Simulation summary

Formula & Space group & Theory & Remark & Formation energy per atom [eV/atom] \\
\hline
IrRe3 & Pm-3m & LDA & - & -0.10 \\
TiTa4W5 & P4/mmm & r2SCAN & - & -0.05 \\
CaLaInSn & Amm2 & PBEsol & - & -0.66 \\
FeMoO4Cl & P4/nmm & HSE06 & doubtful: it includes the strain energy of another functional's geometry & -1.72 \\
PbCuSbTe3 & P2_1/m & MACE-MPA-0 (machine-learned potential) & - & -0.20 \\
W2NbS5Te & P3m1 & HSE06+D3(BJ) & - & -0.91 \\
CoAuCuIn3 & P-3m1 & PBEsol & - & 0.00 \\
cadmium hexafluorozirconate (CdZrF6) & R-3 & MS-B86bl & - & -3.04 \\